Simulation summary

| Formula | Space group | Case | Method | Remark | Result |
|---|---|---|---|---|---|
| non-crystalline In–Ga–Zn oxide with [In]:[Ga]:[Zn] = 2:1:2 | - | O atom (bonded to 2 In and 1 Ga at 1.81 to 2.10 Å), quenched, defect-free, sample ID 4 | HSE06 on r2SCAN geometries | such values missed their lab check; a learned potential made the glass | ¹⁷O QCC (C_Q) 5.53 MHz |
| α-cristobalite SiO2(101) slab terminated by single silanols at a coverage of 4.9 nm⁻² | - | reaction O-H* + HfCl4 → O-HfCl3* + HCl, A = 1.63 nm², P = 10 Pa | transition-state theory on HSE06-D3(BJ)//r2SCAN+rVV10 | not checked against measurements | Ea for desorption of the gaseous product (Arrhenius, 250 °C) 0.27 eV; lg(k_des/s⁻¹) for gaseous product desorption, T = 250 °C 13.0 |
| B(CH2)(CH3)2 + H2 abstraction channel of the gas-phase H + B(CH3)3 reaction | - | - | CCSD(T)//ωB97X-D3(BJ) | the same calculation in ωB97M-V missed its lab check on activation energies | Δ‡H at 298 K (doublet PES, referenced to separated reactants) 25.0 kJ mol⁻¹ |
| a Ga vacancy near the interface of amorphous HfO2 on amorphous InGa3Zn2O8 | - | 3.0 Å into the amorphous InGa3Zn2O8 from interface 1 | TASK | one site in one model; shallow levels aren't counted; includes a wider rearrangement of the stack | stable charge state at the a-InGa3Zn2O8 VBM 0.00 e; thermodynamically stable charge state for EF at the a-InGa3Zn2O8 CBM -3 e |
| gas-phase oxidative addition Ru(dmbd)(CO)2 + CH3OH → RuH(CH3O)(dmbd)(CO)2 | - | dmbd: 2,3-dimethylbutadiene | ωB97X-D3(BJ) | a species has a lower, rearranged form; the path may end in a higher isomer of the product | 298 K reaction entropy at 1 bar -175.9 J/(mol K); ZPE correction to ΔH_rxn -2.9 kJ mol⁻¹ |
| amorphous HfO2 surface with an OH density of 6.7 nm⁻² | - | reaction MoCl5 → MoCl4* + Cl* at a full inhibitor layer of acetic acid (bound by AcOH + OH* → C2H3O2* + H2O; 6.7 per nm²), supercell area of 1.19 nm² | r2SCAN+rVV10 | not checked against measurements; from a constrained structure, not a true saddle; one patch of a glass that a learned potential made | ETS relative to the separated reactants 3.69 eV; activation barrier from the adsorbed state 5.05 eV; transition-state energy difference between the inhibited and uninhibited surfaces (inhibited − uninhibited, each at its best site) 6.26 eV |
| adlayer of CO on the Al termination of Al3Ta(110) | - | A = 1.4 nm² | rev-vdW-DF2 | - | work function at an adsorbate density of 6.5 nm⁻² 5.24 eV; mean Bader charge per adsorbate at 6.5 per nm² -0.75 e; work function at an adsorbate density of 8.6 nm⁻² 5.46 eV; work function at an adsorbate density of 10.8 nm⁻² 5.43 eV; mean Bader charge per adsorbate at 10.8 per nm² -0.74 e; work function at an adsorbate density of 12.9 nm⁻² 5.20 eV |
| process e⁻ + GeCl(NH2) → GeCl + NH2⁻ (dissociative attachment, gas phase) | - | - | ωB97M-V//ωB97X-D3(BJ) | not checked against measurements | 0 K thermochemical limit for the reaction 3.08 eV |
| H-elimination step cyclo[CH(CH2CH3)CH2CH2CH2CH2]* → cyclo[C(CH2CH3)CH2CH2CH2CH2]* + H* on an Rh(111) slab | - | - | rev-vdW-DF2 | not checked against measurements | reaction energy with each species adsorbed separately 0.18 eV |
| zinc oxide | No. 186 | B4 structure, fully relaxed (pure) shear in the (0001)[2-1-10] system | r2SCAN meta-GGA | - | shortest Zn–O bond length at peak stress among bonds present in the unstrained crystal 1.96 Å; maximum Zn–O bond length at peak stress (bonds as defined in the unstrained crystal) 2.00 Å |
| zinc-blende Si0.5Ge0.5 | - | point defect Pd_Si, ordered compound, not a random alloy, M_tot(q = 0) = 0 μB, M_tot(q = -1) = 1 μB | DD-r2SCAN | the same atoms are lower as another defect; the spin is unsure | offset ΔQ of the potential energy curve minima for charge states 0 and -1 4.78 amu^½ Å; maximum atomic displacement between charge states 0 and -1 0.20 Å |
| amorphous InGaZnO4 | - | Ga atom (bonded to 4 O; to 5 O without the defect; 3.88 Å from the defect) at interstitial H (charge -1; as H on metal; nearest metals Zn at 1.7 Å, Zn at 1.8 Å, In at 2.2 Å, Zn at 2.5 Å and In at 3.2 Å) | HSE06 on r2SCAN geometries | such values missed their lab check; a learned potential made the glass; usually not the lowest form at this charge | nuclear quadrupole coupling constant C_Q of ⁷¹Ga -23.8 MHz |
| gas-phase reaction W(OiPr)6 + H2O → W(OH)(OiPr)5 + iPrOH | - | - | ωB97M(2)//PBE0-D3(BJ) | not checked against measurements | reaction enthalpy at 298 K 27.1 kJ mol⁻¹ |
| first intermediate of aqueous Si-N bond cleavage by H2O, assisted by H3PO4, in SiF3-NH2 (silicon nitride cluster model) | - | 3 further explicit waters, etchant at 1 mol/L, associative path; at this point: adduct | ωB97M-V/SMD//B3LYP-D4 | - | Wiberg bond index (WBI) for the Si-N bond to the departing group 0.74; central Si atomic charge (IAO) 2.00 e; leaving N atom charge (IAO) -1.00 e; bond order (Wiberg) of the new Si–O linkage 0.56 |
| non-crystalline In–Ga–Zn oxide with [In]:[Ga]:[Zn] = 3:1:2 | - | O atom (bonded to 1 In and 2 Ga; 2.78 Å from the defect) at an O vacancy holding one H (charge -1; as H on metal; the missing O was bonded to 2 In and 1 Ga; nearest metals Ga at 1.8 Å, In at 2.2 Å, In at 2.4 Å, Ga at 3.4 Å and Zn at 3.5 Å) | HSE06 on r2SCAN geometries | such values missed their lab check; a learned potential made the glass; it may ionize in a larger cell; metals trap two of the electrons, and in HSE06 such forms are almost never as stable as charge +1 | ¹⁷O QCC (C_Q) 4.63 MHz |
| L12 Pt3Zn | Pm-3m | r2SCAN structure | HSE06 + Boltzmann transport with a constant mean free path | the same calculation in r2SCAN missed its lab check | apparent carrier concentration from the magnitude of the mean Hall coefficient at 295 K 22.7 ×10²² cm⁻³; μ_Hall/ℓ (T = 295 K, MFP ℓ in nm) 0.367 cm2/V·s |
| gaseous ZrCl3 | - | name: zirconium trichloride | r2SCAN-D4//ωB97X-D3(BJ) | not checked against measurements | IE_ad 7.77 eV; EA_vert 1.06 eV |
| H-transfer step from adsorbed CH3NCH2 to the Co(0001) surface, CH3NCH2* → CH3NCH* + H* | - | - | r2SCAN+rVV10//rev-vdW-DF2 | not checked against measurements | reaction energy with each species adsorbed separately -0.30 eV |
| clean Ru(0001) | - | ordered monolayer of the thiol C12H23F3S (R-SH → RS* + ½ H2, R = 12,12,12-trifluorododecyl), 3.97 molecules per square nanometre, with 1 in the computational cell | BEEF-vdW on rev-vdW-DF2 geometries | not checked against measurements | ΔE_rxn per molecule (vs uncoated surface + gas, negative if favourable) -2.53 eV; surface work function prior to functionalisation 5.23 eV |
| Ba3Ge5 | No. 63 | r2SCAN-relaxed structure, b < a < c | LAK + Boltzmann transport with a constant relaxation time | the same calculation in r2SCAN missed its lab check on Hall coefficients for a constant mean free path; a component's sign depends on the scattering that is assumed | ordinary Hall coefficient for B ∥ a and ωcτ ≪ 1 at 295 K (RH < 0 for electrons) 9.77 ×10⁻¹⁰ m³/C; ordinary Hall effect (OHE) coefficient in a weak b-axis magnetic field at 295 K (negative for electrons) 7.42 ×10⁻¹⁰ m³/C; low-field ordinary RH (295 K, H ∥ c) 0.655 ×10⁻¹⁰ m³/C; directional mean of the ordinary Hall coefficient for ωcτ ≪ 1 at 295 K (RH < 0 for electrons) 5.95 ×10⁻¹⁰ m³/C |
| (0001)-oriented wurtzite Al0.75Sc0.25N between short-circuited zirconium-terminated ZrN(111) electrodes | - | ZrN in the rock-salt structure constrained to the film's in-plane cell, ordered alloy 8 cationic layers thick with minority cations along zigzag chains, one domain, sharp interfaces, polarization directed away from the electrode next to the first layer | r2SCAN+rVV10 | not checked against measurements | layer-averaged cation Bader charge (cation layer 7) 2.26 e; layer-averaged cation Bader charge (cation layer 8) 1.49 e |
| hydroxylated m-ZrO2(-111) slab with 4.5 bridge-bonded OH per nm² of surface | - | C atom (in CH3O3S; bonded to 3 H and S) of the adsorbed product of the step OH* + MeSO3H → O3SMe* + H2O, coverage = 0.75/nm2 | r2SCAN ΔSCF on r2SCAN+rVV10 geometries | not checked against measurements; the product may have lower forms | ΔEB(C 1s) relative to gas-phase MeSO3H (C bound to 3 H and S) -1.04 eV; initial-state part of the C 1s shift (relative to C bonded to 3 H and S in gaseous MeSO3H) 0.06 eV; final-state (screening) part of the C 1s shift (relative to C bonded to 3 H and S in gaseous MeSO3H) -1.10 eV |
| gas-phase dissociative electron attachment e⁻ + AlMe3(AsH3) → AlMe2(AsH3) + CH3⁻ | - | - | CCSD(T)//ωB97X-D3(BJ) | not checked against measurements | 0 K thermochemical limit for the reaction 3.51 eV |
| tetragonal barium titanate | No. 99 | point defect P_O, Wyckoff 1b site, 2-fold coordinated by Ti, mean neighbour distance 2.05 Å | r2SCAN with HSE06 band edges | the perfect host is probably unstable at 0 K; an unsure finite-size correction; the host's gap is unsure; this method missed its lab check | (3+/5+) thermodynamic transition level above the valence band edge 2.39 eV; (3+/5+) thermodynamic transition level below the conduction band edge 0.92 eV |
| non-crystalline In–Ga–Zn oxide with [In]:[Ga]:[Zn] = 2:1:3 | - | Zn atom (neighbours O at 1.87, 1.89 and 1.90 Å; nearest metal Zn at 3.00 Å; 2.59 Å from the defect) at an O vacancy (charge +2; the missing O was bonded to 2 In, 1 Ga and 1 Zn; nearest metals In at 2.4 Å, In at 2.5 Å, Zn at 2.6 Å, Ga at 2.8 Å and Zn at 2.9 Å) | r2SCAN meta-GGA | such values missed their lab check; a learned potential made the glass | ⁶⁷Zn quadrupole coupling C_Q (eQV_zz/h) 55.6 MHz; asymmetry parameter η of the electric field gradient tensor 0.24 |
| clean W(110) | - | C atom (bonded to 2 C, and to 3 W of the surface; one of 2 alike) of intact adsorbed 3-hexyne, coverage = 0.88/nm2 | r2SCAN ΔSCF on r2SCAN+rVV10 geometries | not checked against measurements | core-level C 1s binding-energy shift (relative to C bonded to 2 C in gaseous hexyne, after adding the adsorbate-free surface's work function) -0.84 eV; initial-state part of the C 1s shift (relative to C bonded to 2 C in gaseous hexyne, after adding the adsorbate-free surface's work function) 2.54 eV; final-state (screening) part of the C 1s shift (relative to C bonded to 2 C in gaseous hexyne, after adding the adsorbate-free surface's work function) -3.38 eV |
| non-crystalline In–Ga–Zn oxide with [In]:[Ga]:[Zn] = 2:1:1 | - | In atom (bonded to 5 O; 3.14 Å from the defect) at interstitial H (charge -1; as a hydroxyl; nearest metals Ga at 2.4 Å, Zn at 2.6 Å, Ga at 2.6 Å, Ga at 2.6 Å and In at 2.9 Å) | r2SCAN meta-GGA | such values missed their lab check, which had only other elements; a learned potential made the glass; the structure isn't a minimum in HSE06; metals trap two of the electrons, and in HSE06 such forms are almost never as stable as charge +1; includes a lasting rearrangement of the glass | ¹¹⁵In quadrupolar coupling constant C_Q -154 MHz; asymmetry parameter η of the electric field gradient tensor 0.51 |
| CH2NCH2(ads) → CH2N(ads) + CH2(ads) on PtSi(011) with Si termination, axes b < a < c | - | - | RPBE//rev-vdW-DF2 | - | Ea from the adsorbed reactant 0.88 eV |
| aqueous cleavage of the Si-O bond of SiF3-OH by OH⁻ | - | microsolvated by 3 extra waters, 1 mol/L etchant, associative route | ωB97M-V/C-PCM//B3LYP-D4 | this method missed its lab check; the change with temperature is unreliable | log10 of the pseudo-first-order Eyring rate constant per bond in s⁻¹ at 80 °C and 1 mol/L etchant 1.9 |
| a bilayer of MoSSe (S-Mo-Se from the bottom) on MoSSe (Se-Mo-S from the bottom) in AbA BcB stacking | - | sites lettered from the bottom, anions in capitals, doped by two symmetric gates, carriers at 300 K, atoms held fixed, steps are vacuum above minus below, each extrapolated to the plane midway between the outermost atoms | rev-vdW-DF2 with spin-orbit coupling | the same calculation in r2SCAN+rVV10 missed its lab check | Δφ (3×10¹³ holes/cm²) -63.5 mV; Δφ (1×10¹³ holes/cm²) -71.3 mV; Δφ (0.3×10¹³ holes/cm²) -74.3 mV; electrostatic potential step Δφ in the undoped limit -75.6 mV; ΔV at ne = 0.3×10¹³ cm⁻² -67.6 mV; ΔV at ne = 1×10¹³ cm⁻² -52.8 mV |
| AlCl3 adsorbed on GaN(10-10), with one F on each top Ga and one H on each top N | - | coverage 1.01 per nm², reacted: split into AlFCl2 (with F from the surface, on F) and Cl (on Ga), 1 Al-Cl bond opened | r2SCAN+rVV10 | not checked against measurements; counts from the monomer, though the vapour can be largely dimers; other products may be lower | reactive chemisorption energy, gas-phase reference (negative = exothermic) -2.37 eV |
| hcp Ru(0001) / L12 Al3Sc(111) junction | - | stacking from bottom to top, 13:3 coincidence cell, strain ≤ 1.3%, close-packed rows rotated by 16° from one crystal to the next | DFT (PBEsol) | the same calculation in r2SCAN missed its lab check; an idealized interface | work of adhesion between lower Ru and upper Al3Sc 4.07 J/m2 |